Computed values

ordered In0.5Al0.5N (R3m, No. 160); DFT-PBEsol (remark: doubtful); average high-frequency dielectric constant 6.651
zinc-blende SiGe (F-43m), +0.8% biaxial strain in the (001) plane; DFT-PBEsol; average high-frequency dielectric constant 15.25
ordered Ga0.5Al1.5O3 (R-3, No. 148); PBEsol+D3(BJ); average high-frequency dielectric constant 3.358; isotropically averaged refractive index n(λ → ∞) 1.832; linear birefringence (e-ray index minus o-ray index) -0.079
InBN2 (R3m, No. 160); DFT (LDA) (remark: doubtful); average high-frequency dielectric constant 7.720; isotropically averaged refractive index n(λ → ∞) 2.778
Y3AlN4 (P-43m, No. 215); DFT-PBEsol (remark: doubtful); average high-frequency dielectric constant 6.754; isotropically averaged refractive index n(λ → ∞) 2.599
AlSb (F-43m, No. 216); DFT-PBEsol; average high-frequency dielectric constant 11.85; vs measured: electronic permittivity = 10.24 (zincblende, from refractive index)
YScSi2O7 (C2, No. 5); r²SCAN+D3(BJ)-ATM; average high-frequency dielectric constant 3.217; isotropically averaged refractive index n(λ → ∞) 1.794
SnSSe (P-3m1, No. 164), -1.6% biaxial strain in the (0001) plane; PBE+D3(BJ) (remark: doubtful); average high-frequency dielectric constant 9.942